At the r²SCAN level, BaCu2O8P2 [P-1] shows a 44 component of the elastic stiffness tensor in Voigt notation of 40.7 GPa, a 55 component of the elastic stiffness tensor in Voigt notation of 36.0 GPa, a 66 component of the elastic stiffness tensor in Voigt notation of 54.9 GPa, a 14 component of the elastic stiffness tensor in Voigt notation of 8.0 GPa, a 15 component of the elastic stiffness tensor in Voigt notation of 16.9 GPa and a 16 component of the elastic stiffness tensor in Voigt notation of 38.0 GPa.

According to r²SCAN, Bi2IrO6Sr [P2_1/c] has a 46 component of the elastic stiffness tensor in Voigt notation of 1.5 GPa.

At the r²SCAN level, EuK3O8P2 [P2_1/m] shows a 46 component of the elastic stiffness tensor in Voigt notation of 0.6 GPa.

According to r2SCAN+rVV10, C7H8N2O3S [P-1] has a 11 component of the elastic stiffness tensor in Voigt notation of 31.2 GPa, a 12 component of the elastic stiffness tensor in Voigt notation of 15.2 GPa, a 13 component of the elastic stiffness tensor in Voigt notation of 15.6 GPa, a 22 component of the elastic stiffness tensor in Voigt notation of 43.6 GPa, a 23 component of the elastic stiffness tensor in Voigt notation of 11.8 GPa and a 33 component of the elastic stiffness tensor in Voigt notation of 29.8 GPa.

At the r²SCAN level, MoTa2Ti [Immm] shows a 44 component of the elastic stiffness tensor in Voigt notation of 78.7 GPa, a 55 component of the elastic stiffness tensor in Voigt notation of 87.8 GPa and a 66 component of the elastic stiffness tensor in Voigt notation of 51.4 GPa.

At the r²SCAN level, Ir5Sn7 [I4mm] shows a 11 component of the elastic stiffness tensor in Voigt notation of 252 GPa, a 12 component of the elastic stiffness tensor in Voigt notation of 128 GPa, a 13 component of the elastic stiffness tensor in Voigt notation of 98.7 GPa, a 33 component of the elastic stiffness tensor in Voigt notation of 248 GPa, a 44 component of the elastic stiffness tensor in Voigt notation of 55.1 GPa and a 66 component of the elastic stiffness tensor in Voigt notation of 94.8 GPa.

At the r2SCAN+U level, BaSrMn2O6 [P63/mmc] shows a 11 component of the elastic stiffness tensor in Voigt notation of 253 GPa, a 12 component of the elastic stiffness tensor in Voigt notation of 77.3 GPa, a 13 component of the elastic stiffness tensor in Voigt notation of 67.3 GPa, a 33 component of the elastic stiffness tensor in Voigt notation of 308 GPa and a 44 component of the elastic stiffness tensor in Voigt notation of 74.8 GPa.

At the r²SCAN level, Al23Ni6Y4 [C2/m] shows a 11 component of the elastic stiffness tensor in Voigt notation of 185 GPa, a 12 component of the elastic stiffness tensor in Voigt notation of 50.7 GPa, a 13 component of the elastic stiffness tensor in Voigt notation of 71.0 GPa, a 22 component of the elastic stiffness tensor in Voigt notation of 208 GPa, a 23 component of the elastic stiffness tensor in Voigt notation of 80.9 GPa and a 33 component of the elastic stiffness tensor in Voigt notation of 162 GPa.

According to r²SCAN, GaN5Sr6 [P6_3/mcm] has a 11 component of the elastic stiffness tensor in Voigt notation of 124 GPa, a 12 component of the elastic stiffness tensor in Voigt notation of 49.6 GPa, a 13 component of the elastic stiffness tensor in Voigt notation of 29.5 GPa, a 33 component of the elastic stiffness tensor in Voigt notation of 134 GPa and a 44 component of the elastic stiffness tensor in Voigt notation of 19.7 GPa.

According to r²SCAN, Nd2Rh2In [P4/mbm] has a 11 component of the elastic stiffness tensor in Voigt notation of 123 GPa, a 12 component of the elastic stiffness tensor in Voigt notation of 78.6 GPa, a 13 component of the elastic stiffness tensor in Voigt notation of 80.8 GPa, a 33 component of the elastic stiffness tensor in Voigt notation of 122 GPa, a 44 component of the elastic stiffness tensor in Voigt notation of 41.5 GPa and a 66 component of the elastic stiffness tensor in Voigt notation of 29.2 GPa.

At the r²SCAN level, AuNbZn4 [P6/mmm] shows a 11 component of the elastic stiffness tensor in Voigt notation of 224 GPa, a 12 component of the elastic stiffness tensor in Voigt notation of 89.8 GPa, a 13 component of the elastic stiffness tensor in Voigt notation of 76.4 GPa, a 33 component of the elastic stiffness tensor in Voigt notation of 219 GPa and a 44 component of the elastic stiffness tensor in Voigt notation of 29.0 GPa.

According to r²SCAN, MoNb2Zr [Immm] has a 11 component of the elastic stiffness tensor in Voigt notation of 250 GPa, a 12 component of the elastic stiffness tensor in Voigt notation of 122 GPa, a 13 component of the elastic stiffness tensor in Voigt notation of 111 GPa, a 22 component of the elastic stiffness tensor in Voigt notation of 207 GPa, a 23 component of the elastic stiffness tensor in Voigt notation of 134 GPa and a 33 component of the elastic stiffness tensor in Voigt notation of 247 GPa.